| crystal | case | method | remark | result |
|---|---|---|---|---|
| amorphous Al₂O₃ with 7.2 OH/nm² | reaction MoO2Br2 → MoO2Br* + Br*, 1.11 nm² cell, gas at 10 Pa | transition-state theory on HSE06-D3(BJ)//r2SCAN+rVV10 | r2SCAN+rVV10 missed its lab check on sticking probabilities; includes a surface proton's move; one patch of a glass that a learned potential made; other bonds change too; the product can fall back, so it assumes a further step that takes 1 s; the slab has a lower form; with estimated vibrations | log10 of net reaction events per site per second at 150 °C, disregarding competing reactions -1.5; log10 of net reaction events per site per second at 250 °C, disregarding competing reactions 0.0; log10 of net reaction events per site per second at 350 °C, disregarding competing reactions -0.2; log10 of net reaction events per site per second at 450 °C, disregarding competing reactions -1.7 |
| individual Bi adatom on the (2×1) reconstruction of Si(100) with all dimer atoms singly H-terminated | unreacted with the surface | r2SCAN+rVV10 | this method missed its lab check; rests on an intact structure that is metastable against reacting with the surface | E_bind vs. free atom (> 0 if bound) 0.26 eV |